Formula; Method; Remark; Result
gas-phase reaction ZnMe(OEt) → ZnHMe + MeCHO; transition-state theory on ωB97M-V//PBE0-D3(BJ); not checked against measurements; "log10 of the high-pressure rate constant in s⁻¹ (200 °C) -2.6; log10 of the high-pressure rate constant in s⁻¹ (300 °C) 0.3; log10 of the high-pressure rate constant in s⁻¹ (400 °C) 2.3"
the gas-phase reaction TaCl4(NHMe) → TaHCl4 + HN=CH2; transition-state theory on CCSD(T)//PBE0-D3(BJ); "not checked against measurements; the saddle lies below the separated products"; log10 of the high-pressure rate constant in s⁻¹ (400 °C) -1.5
gas-phase reaction AlMe2Et → AlHMe2 + C2H4; transition-state theory on CCSD(T)//PBE0-D3(BJ); not checked against measurements; "log10 of the high-pressure rate constant in s⁻¹ (300 °C) -0.3; log10 of the high-pressure rate constant in s⁻¹ (400 °C) 1.6"